Simulation summary

We ran HSE06@PBE on the As_S defect in NaLi2PS4 (space group I-4) (1 of 16 replaced) and found that its calculated energy of the lowest unoccupied state relative to the highest occupied state is 1.295 eV, its net spin magnetisation per cell is 1 Bohr magnetons and its maximum local spin moment is 0.278 Bohr magnetons.

We ran DFT-PBE on the HfTiSi2 (010) surface (space group P2_1/m) (d_slab = 5.5 Å) and found that its electronic density of states near the Fermi level (within about 0.2 eV) is 0.505 states/eV per atom.

When RuCoGeSi (space group P2_1) is calculated with MACE-MPA-0 (machine-learned potential), the ΔEf is -0.4 eV/atom.

When an isolated sheet of MoReS4 (space group C2/m) (2-layer slab) is calculated with PBE+D3(BJ), the avg. NN distance rNN is 2.387 Å, the out-of-plane distance between the outermost atoms is 9.320 Å and the average interlayer spacing is 6.033 Å.